Computed values

YbAuIn [P-62m, No. 189], (10-10) face, 6.7 Å film by HSE → work function 2.97 eV